Computed values

With r2SCAN+rVV10+SOC, we obtain for an Al_Ge center in ZrNi₂Ge₂ (I4/mmm) (1-in-10 replacement) a density of states within about 0.4 eV of the Fermi level of 0.654 states/eV per atom.

Calculations on Ga₂In₂PSb₃ (Amm2) with MS-B86bl yield a calculated gap between filled and empty levels of 0.000 eV.

With r2SCAN, we obtain for RuV₃Nb₂ (Cmmm) a volume of 15 Å³/atom.

Calculations on Ag₃Ca₃AsSb₂(101̄0) surface (P6̄2m) (6.3 Å thick) with r2SCAN yield a mean distance to the nearest neighbour of 2.882 Å, a distance between the film's outermost nuclei of 4.922 Å and a shortest distance between two atoms of 2.795 Å.

With HISS, we obtain for AuPd₅Mg₄ (P4/mmm) a density of states within about 0.2 eV of the Fermi level of 0.217 states/eV per atom.

Calculations on Pd₅Y₂Si₂ (P4/mmm) with r2SCAN yield a volume of 17 Å³/atom.

Calculations on Au₄YLa(101) surface (P4/mmm) (10.4 Å thick) with r2SCAN+rVV10 yield a surface energy of 1.4 J/m2.

With r2SCAN+rVV10, we obtain for Sn₂NbS₃Se₃ (P3m1) a density of states within about 0.4 eV of the Fermi level of 0.230 states/eV per atom.

With r2SCAN+rVV10, we obtain for MoPbCaO₅ (Imm2) a volume of 17 Å³/atom.

With r2SCAN, we obtain for a neutral As_P center in Ga₄PAs₂Sb (Amm2) (supercell size: 32 atoms, reference: pure elements) a formation energy of 0.0 eV.

Calculations on bismuth cobaltate (Pnma) with PBEsol yield a volume of 11 Å³/atom.

Calculations on a Cl_Br center in PbCs₂GeBr₆ (I4/mmm) (1-in-18 replacement) with PBEsol yield a substitution energy of -0.2 eV.

With PET-OMAD-S (machine-learned potential), we obtain for a Sc_Ca center (site 1 of 2) in ZnCa₂TeO₆ (R3) (1-in-6 replacement) a substitution energy of -1.2 eV.

With PBEsol, we obtain for Al₃ZnCo₂(101) surface (P4/mmm) (8.2 Å thick) a density of states within about 0.2 eV of the Fermi level of 0.603 states/eV per atom, a spin polarisation near the Fermi level of -1.75 % and a largest spin moment on one atom of 0.606 μB.

Calculations on F substituting for O (3-fold site) in Sr2ScZrO6 (C2/m) (1 in 18) with BEEF-vdW yield a density of states within about 0.4 eV of the Fermi level of 0.745 states/eV per atom.

With PBEsol, we obtain for AlAuS₂ (P4₂/m) an elastic Debye temperature of 143.9 K.

Calculations on a neutral Mo_Hf center in Mo₄HfSc (F4̄3m) (supercell size: 24 atoms, reference: pure elements) with r2SCAN-L (remark: doubtful: it includes the strain energy of another functional's geometry) yield a formation energy of 1.1 eV.

Calculations on Sn₂Au₅Sb₂ (C2/m) with r2SCAN yield a bulk modulus of 76 GPa.

Calculations on a Pb_In center (site 3 of 6) in In₃N₂P (P3m1) (1-in-18 replacement) with r2SCAN+rVV10+SOC yield a density of states within about 0.4 eV of the Fermi level of 0.096 states/eV per atom.

With HSE06, we obtain for a neutral V_Mg center in Ag₂Mg₄Ca (P4₂/mnm) (supercell size: 28 atoms, reference: pure elements) (remark: doubtful: it includes the strain energy of another functional's geometry) a formation energy of 1.2 eV.

With r2SCAN, we obtain for Al₂PtBa (R3m) a formation energy of -0.8 eV/atom.

With HSE06, we obtain for a Ga_Ge center in CaB₂GeO₆ (R3̄) (1-in-4 replacement) a calculated widest gap near the Fermi level of 6.270 eV, a calculated gap between filled and empty levels of 0.000 eV, a net spin moment of the cell of 1 μB and a largest spin moment on one atom of 0.091 μB.

Calculations on Se substituting for P in BaCu4P2 (C2/m) (1 in 10) with r2SCAN-L yield a density of states within about 0.4 eV of the Fermi level of 0.327 states/eV per atom.

With HSE06, we obtain for La2YRhPd2Sn3 (Amm2) a calculated band gap of 0.0 eV.